{"formula": "LaZnPO", "sg": "R-3m", "case": "-4.5% [11-20] uniaxial strain, lateral dimensions fixed", "xc": "HSE03", "remark": "without LO-TO splitting", "ω_max(Γ) [1/cm]": 425}
{"formula": "chalcopyrite CuBS2", "case": "uniaxial [001] strain of +4.5%", "xc": "DFT (PBEsol)", "volume [Å^3/atom]": 14.0}
{"formula": "bismuth orthoniobate", "sg": "Pbcn", "case": "keeping the BiVO4 lattice", "experimental value": "unstrained BiNbO4 (phase not stated): band gap 2.6 eV", "xc": "HSE06 hybrid DFT", "calculated energy gap [eV]": 3.51}
{"formula": "PtAlSi", "sg": "F-43m", "xc": "PET-MAD-S 1.6 (machine-learned potential)", "B_0 [GPa]": 154}
{"formula": "CoNi", "sg": "Pm-3m", "experimental value": "CoNi (Fm-3m): ordered moment 1.8 μB (for Co, neutron diffraction)", "xc": "r2SCAN meta-GGA", "near-Fermi-level density of states (DOS, window half-width ≈ 0.2 eV) [states/eV per atom]": 1.118, "mean Fermi speed [10⁵ m/s]": 3.715, "spin polarization near the Fermi level [%]": -74.13, "maximum spin magnetic moment on a single atom [μB]": 2.017}
{"formula": "InAlN2", "sg": "P3m1", "case": "under an applied pressure of 6 GPa", "xc": "PET-OMAD-S (machine-learned potential)", "volume [Å^3/atom]": 12.5}
{"formula": "AlCu", "sg": "P6/mmm", "xc": "r2SCAN meta-GGA", "remark": "doubtful: the k-mesh, or the interpolation on it, may be too coarse; without LO-TO splitting", "ω_max(Γ) [1/cm]": 361}
{"formula": "Li2CuPS4", "sg": "I-4", "xc": "optB88-vdW", "CBM effective mass [m0]": 1.28}
{"formula": "CaMg2P2", "sg": "P-3m1", "xc": "DFT (PBEsol)", "modulus of rigidity (Hill average) [GPa]": 43.51, "Hill Young's modulus E_H [GPa]": 105.2, "elastic stiffness coefficient c11 [GPa]": 121.9, "elastic stiffness coefficient c12 [GPa]": 40.44, "elastic stiffness coefficient c13 [GPa]": 30.44}
{"formula": "BaReN3", "sg": "Cmcm", "xc": "r2SCAN+rVV10", "formation energy from the elements [eV per atom]": -0.49}
{"formula": "cuprite dicopper oxide", "case": "uniaxial [110] strain of -1.5%", "experimental value": "unstrained Cu2O (Pn-3m): band gap 2.0 eV (bulk)", "xc": "HSE06 hybrid DFT", "calculated energy gap [eV]": 2.05}
{"formula": "spinel cadmium indium oxide", "case": "uniaxial [001] strain of +0.5%", "xc": "HSE06 hybrid DFT", "calculated energy gap [eV]": 2.53}
{"formula": "GdCuMnGe2", "sg": "I-4m2", "xc": "r2SCAN+SOC", "near-Fermi-level density of states (DOS, window half-width ≈ 0.2 eV) [states/eV per atom]": 0.397, "maximum spin magnetic moment on a single atom [μB]": 6.849, "largest orbital moment magnitude on any atom [μB]": 0.008}
{"formula": "SiGe", "sg": "P3m1", "case": "+3% biaxial strain in the (0001) plane", "xc": "Tersoff (force field)", "volume [Å^3/atom]": 22.3}
{"formula": "SrMgIrGa", "sg": "R3m", "xc": "r2SCAN meta-GGA", "volume [Å^3/atom]": 23.6}
{"formula": "CdClI", "sg": "P3m1", "xc": "HSE06+BSE", "index of refraction at 589 nm (excitons included)": 2.327}